First-principles data

Task: estimate the GFN1-xTB (tight binding) result for Si<sub>3</sub>GeSn<sub>2</sub> in Imm2, orthorhombic (+2% uniaxial strain along [010], other dimensions held).
Answer: energy relative to the unstrained cell 3.608 meV/atom and uniaxial stress, positive in tension 2.221 GPa

Q: What does DFT-r2SCAN give for BaCu2S2 in I4/mmm (+2% uniaxial strain along [100])?
A: The energy relative to the unstrained cell is 2.642 meV/atom and the uniaxial stress, positive in tension is 2.302 GPa.

Task: estimate the SevenNet-0 (machine-learned potential) result for Pb<sub>3</sub>HfNb<sub>2</sub>O<sub>9</sub> in Cmmm, orthorhombic (-1.2% biaxial strain in the (001) plane).
Answer: energy relative to the unstrained cell 4.220 meV/atom and mean in-plane stress, positive in tension -4.097 GPa

Task: estimate the GFN1-xTB (tight binding) result for Al5PAs4 in R3m (+1% biaxial strain in the (0001) plane).
Answer: energy relative to the unstrained cell 1.784 meV/atom and mean in-plane stress, positive in tension 1.299 GPa

Q: What does PET-MAD-S 1.6+D3(BJ) (machine-learned potential) give for ordered In<sub>0.75</sub>Ga<sub>0.25</sub>Se<sub>0.75</sub>S<sub>0.25</sub> in P3m1, trigonal (+3% biaxial strain in the (0001) plane, other dimensions held)?
A: The energy relative to the unstrained cell is 14.82 meV/atom and the mean in-plane stress, positive in tension is 2.705 GPa.

Q: What does DFT-PBEsol give for 2H-SiC in P6<sub>3</sub>mc, hexagonal (-1.5% uniaxial strain along [11-20], other dimensions held)?
A: The energy relative to the unstrained cell is 3.794 meV/atom and the uniaxial stress, positive in tension is -7.853 GPa.

Task: estimate the PET-MAD-S 1.6 (machine-learned potential) result for ordered SrHf<sub>0.5</sub>Ti<sub>0.5</sub>O<sub>3</sub> in I4/m, tetragonal (+1.6% biaxial strain in the (110) plane).
Answer: energy relative to the unstrained cell 7.425 meV/atom and mean in-plane stress, positive in tension 5.678 GPa

Q: What does DFT-r2SCAN give for Al2AsP in P-4m2 (-1.5% uniaxial strain along [110], other dimensions held)?
A: The energy relative to the unstrained cell is 2.017 meV/atom and the uniaxial stress, positive in tension is -1.928 GPa.

Task: estimate the SevenNet-0 (machine-learned potential) result for ordered Ta<sub>0.5</sub>Nb<sub>0.5</sub>Co<sub>3</sub> in P-6m2, hexagonal (+3.6% uniaxial strain along [1-100]).
Answer: energy relative to the unstrained cell 5.806 meV/atom and uniaxial stress, positive in tension 4.276 GPa

Q: What does PET-OMat-S (machine-learned potential) give for CdSn<sub>2</sub>O<sub>5</sub> in Cmcm, orthorhombic (-3% biaxial strain in the (001) plane)?
A: The energy relative to the unstrained cell is 19.68 meV/atom and the mean in-plane stress, positive in tension is -7.315 GPa.

Q: What does DFT-r2SCAN give for Y3Sc4N7 in Cm (-1% biaxial strain in the (001) plane)?
A: The energy relative to the unstrained cell is 3.776 meV/atom and the mean in-plane stress, positive in tension is -4.466 GPa.

Q: What does MACE-MPA-0 (machine-learned potential) give for Na<sub>2</sub>Pt in P6<sub>3</sub>/mmc, hexagonal (+1% biaxial strain in the (10-10) plane)?
A: The energy relative to the unstrained cell is 0.330 meV/atom and the mean in-plane stress, positive in tension is 0.254 GPa.

Q: What does rev-vdW-DF2 give for Sn<sub>2</sub>NF in Pmn2<sub>1</sub>, orthorhombic (-2% uniaxial strain along [100])?
A: The energy relative to the unstrained cell is 1.991 meV/atom and the uniaxial stress, positive in tension is -1.507 GPa.

Q: What does non-SCC DFTB (tight binding) give for Si<sub>5</sub>C<sub>3</sub> in P-43m, cubic (+3% biaxial strain in the (001) plane, other dimensions held)?
A: The energy relative to the unstrained cell is 18.71 meV/atom and the mean in-plane stress, positive in tension is 6.897 GPa.

Task: estimate the MACE-MPA-0 (machine-learned potential) result for PtPdGeSi in Pmc21 (+1.6% uniaxial strain along [001], other dimensions held).
Answer: energy relative to the unstrained cell 2.690 meV/atom and uniaxial stress, positive in tension 3.322 GPa

Task: estimate the MACE-MPA-0+D3(BJ) (machine-learned potential) result for ordered Cd<sub>0.4</sub>Zn<sub>0.6</sub>S<sub>0.6</sub>Se<sub>0.4</sub> in R3m, rhombohedral (-1.5% uniaxial strain along [0001]).
Answer: energy relative to the unstrained cell 1.460 meV/atom and uniaxial stress, positive in tension -1.331 GPa